| crystal | space group | case | theory | remark | result |
|---|---|---|---|---|---|
| In6P2AsSb3 | No. 25 | - | r2SCAN+rVV10 | - | theoretical electronic gap between occupied and empty levels 0.091 eV |
| palladium tin antimonide (Pd7SnSb2) | No. 69 | Ge at the Sb position (GeSb), site fraction 1/6 | r2SCAN | - | energy of substitution -0.08 eV |
| Cu9Zn2Ge | P4/mmm | Al substituting for Zn, 1 in 8 | r2SCAN+D3(BJ)-ATM | - | energy of substitution -0.49 eV |
| Al3B3N3Sb2P | No. 157 | - | r2SCAN | - | ρ 4.453 g/cc; average nearest-neighbour interatomic distance 1.829 angstrom; unit-cell parameter a 5.747 angstrom; lattice parameter c 5.606 angstrom; mean interatomic distance between phosphorus and its 3 nearest neighbouring atoms 1.917 angstrom; mean interatomic distance between antimony and its 3 nearest neighbouring atoms 2.246 angstrom |
| Mg4La2IrRh intermetallic | No. 38 | (0 1 0)-oriented surface, 10.4 Å thick layer | PBEsol | - | average DOS within approximately ±0.2 eV of the Fermi level 0.609 states/eV per atom |
| FeCo5Al4 | P4/mmm | - | HSE06 | - | magnetic moment per atom 0.61 μB/atom |
| TeSe5 | No. 5 | - | PBEsol | without LO-TO splitting | ω_max(Γ) 205 cm⁻¹ |
| LaYBi2 | R-3m | P substituting for Bi, 1 in 14 | SevenNet-l3i5 (machine-learned potential) | - | energy of substitution -1.23 eV |
| RhCu2Zn5 intermetallic | No. 12 | neutral vacancy on the Rh sublattice (VRh), supercell size: 32 atoms | PBEsol | - | average DOS within approximately ±0.4 eV of the Fermi level 0.288 states/eV per atom |
| FePd3Cu intermetallic | No. 63 | - | PET-OMat-S (machine-learned potential) | - | compression modulus 153 GPa |
| TaFePt2 | I4/mmm | - | r2SCAN | - | unit-cell parameter a 3.878 angstrom; lattice parameter c 7.913 angstrom |
| CaSc4Zn5 intermetallic | No. 123 | - | LDA | - | average DOS within approximately ±0.2 eV of the Fermi level 0.862 states/eV per atom |
| scandium zirconium germanide (ScZrGe) | No. 129 | (0 0 1)-oriented surface, 7.5 Å thick layer | rev-vdW-DF2 | doubtful: it includes the strain energy of another functional's geometry | surface energy γ 1.11 J/m2 |
| Co2Pt2Ni3 intermetallic | No. 2 | - | HSE06 | - | magnetic moment per atom 1.06 μB/atom |
| Sr3Au2Ga4 intermetallic | No. 12 | (0 1 0)-oriented surface, 4.5 Å thick layer | HSEsol | - | theoretical Eg 0.00 eV |
| francium lithium aluminum fluoride (Fr2LiAlF6) | No. 164 | Cs at the Fr position (CsFr), site fraction 1/6 | HSE06 | doubtful: the cell isn't fully relaxed | theoretical largest spacing between adjacent energy levels near the Fermi level 8.568 eV; theoretical electronic gap between occupied and empty levels 8.568 eV |